[binary-encounter-Bethe (BEB) theory on Hartree-Fock orbitals with an ωB97M-V threshold] gaseous TaO, name: tantalum monoxide (remark: not checked against measurements; Hartree-Fock's electronic state may differ from DFT's): total electron-impact ionization cross section at 10 eV = 0.592 Å², total electron-impact ionization cross section at 12 eV = 1.30 Å², total electron-impact ionization cross section at 15 eV = 2.30 Å², total electron-impact ionization cross section at 20 eV = 3.85 Å², total electron-impact ionization cross section at 30 eV = 5.50 Å², total electron-impact ionization cross section at 50 eV = 6.48 Å²
[binary-encounter-Bethe (BEB) theory on Hartree-Fock orbitals with an ωB97M-V threshold] gaseous Co(OH), name: hydroxocobalt (remark: not checked against measurements; its ionization threshold is unsure; Hartree-Fock's electronic state may differ from DFT's; spin-contaminated): total electron-impact ionization cross section at 10 eV = 0.327 Å², total electron-impact ionization cross section at 12 eV = 0.642 Å², total electron-impact ionization cross section at 15 eV = 1.27 Å², total electron-impact ionization cross section at 20 eV = 2.25 Å², total electron-impact ionization cross section at 30 eV = 3.63 Å², total electron-impact ionization cross section at 50 eV = 4.77 Å²